DFT results

r²SCAN run on a-InGaZnO₄ at a low density of 5.53 g/cm³, O atom (bonded to 1 In, 1 Ga and 2 Zn at 1.90 to 2.24 Å), pristine, quenched model 6 (remark: such values missed their lab check; a learned potential made the glass) finished: ¹⁷O quadrupole coupling C_Q (eQV_zz/h) = 2.70 MHz, asymmetry parameter of the nuclear quadrupole interaction = 0.89
r2SCAN with semicore states run on amorphous In-Ga-Zn-O (In:Ga:Zn = 1:1:2), O atom (bonded to 2 Ga and 1 Zn at 1.84 to 1.95 Å), pristine, quenched model 2 (remark: such values missed their lab check; a learned potential made the glass) finished: ¹⁷O quadrupole coupling C_Q (eQV_zz/h) = 4.95 MHz
r2SCAN with semicore states run on amorphous In-Ga-O with In:Ga = 3:1, O atom (bonded to 3 In and 1 Ga at 1.91 to 2.28 Å), pristine, quenched model 2 (remark: such values missed their lab check; a learned potential made the glass) finished: ¹⁷O quadrupole coupling C_Q (eQV_zz/h) = 2.88 MHz
r²SCAN run on amorphous Ga-Zn-O with Ga:Zn = 1:5, O atom (of a hydroxyl; neighbours Ga at 1.91 Å (which has 4 O), Zn at 2.02 Å (4 O), Zn at 2.21 Å (4 O); H at 1.015 Å; 1.01 Å from the defect) at interstitial H (charge -1; as a hydroxyl; nearest metals Zn at 2.2 Å, Ga at 2.3 Å, Zn at 2.5 Å, Zn at 2.6 Å and Zn at 2.7 Å) (remark: such values missed their lab check; a learned potential made the glass; metals trap two of the electrons, and in HSE06 such forms are almost never as stable as charge +1; includes a lasting rearrangement of the glass; the sign means little, as η is near 1) finished: ¹⁷O quadrupole coupling C_Q (eQV_zz/h) = 4.61 MHz, asymmetry parameter of the nuclear quadrupole interaction = 0.89
r²SCAN run on amorphous In-Zn-O with In:Zn = 1:3, O atom (bonded to 4 Zn; 3.00 Å from the defect) at interstitial H (charge -1; as H on metal; nearest metals Zn at 1.7 Å, Zn at 1.7 Å, Zn at 2.6 Å, In at 3.0 Å and Zn at 3.1 Å) (remark: such values missed their lab check; a learned potential made the glass; usually not the lowest form at this charge; includes a lasting rearrangement of the glass) finished: ¹⁷O quadrupole coupling C_Q (eQV_zz/h) = 2.35 MHz, asymmetry parameter of the nuclear quadrupole interaction = 0.66
r²SCAN run on amorphous In-Ga-Zn-O (In:Ga:Zn = 2:1:1), O atom (bonded to 2 In, 1 Ga and 1 Zn; 2.74 Å from the defect) at interstitial H (charge -1; as H on metal; nearest metals In at 1.8 Å, Zn at 1.9 Å, Zn at 1.9 Å, Zn at 2.3 Å and Ga at 3.2 Å) (remark: such values missed their lab check; a learned potential made the glass; usually not the lowest form at this charge) finished: ¹⁷O quadrupole coupling C_Q (eQV_zz/h) = -2.25 MHz, asymmetry parameter of the nuclear quadrupole interaction = 0.79
LAK on r2SCAN geometries run on amorphous In-Ga-Zn-O (In:Ga:Zn = 3:1:2), O atom (bonded to 2 In and 1 Ga at 1.83 to 2.15 Å), pristine, quenched model 4 (remark: such values missed their lab check; a learned potential made the glass) finished: ¹⁷O quadrupole coupling C_Q (eQV_zz/h) = 5.08 MHz
r2SCAN with semicore states run on amorphous In-Ga-Zn-O (In:Ga:Zn = 4:2:3), O atom (bonded to 1 In and 3 Zn at 1.99 to 2.11 Å), pristine, quenched model 6 (remark: such values missed their lab check; a learned potential made the glass) finished: ¹⁷O quadrupole coupling C_Q (eQV_zz/h) = 1.65 MHz